Simulation summary

| formula | symmetry | system | functional | remark | result | measured |
|---|---|---|---|---|---|---|
| K2SeBr6 | Fm-3m | +2% uniaxial strain along [110] | PBEsol+D3(BJ) | doubtful | conduction-band effective mass 0.25 m_0 | - |
| monoclinic Ge6 S5 Se1 | No. 12 | - | DFT (PBE) | - | average Ge-site bond length (6 nearest neighbors) 2.733 Å | - |
| tetragonal In1 Na1 Te2 | No. 140 | - | DFT (r2SCAN) | without LO-TO splitting | highest-frequency Γ mode without LO–TO splitting 192 cm⁻¹ | - |
| orthorhombic Hf1 O8 Zr3 | No. 38 | uniaxial [010] strain of +0.75% | CHGNet 0.3.0+D3(BJ) (machine-learned potential) | - | average volume per atom 11.4 Å³ per atom | - |
| zincblende AlP | - | - | DFT (PBEsol) | - | conduction-band effective mass 0.32 m_0 | - |
| ReSSe | R3m | - | DFT (LDA) | - | enthalpy of formation -0.30 eV atom⁻¹ | - |
| Ta2O5 | Cmmm | - | DFT (PBE) | doubtful | static dielectric constant 248.1 | Ta2O5 (amorphous): static permittivity = 25 |
| orthorhombic In1 N4 Sc2 Y1 | No. 25 | (001) biaxial strain, ε = +2% | rSCAN | - | conduction-band effective mass 0.32 m_0 | - |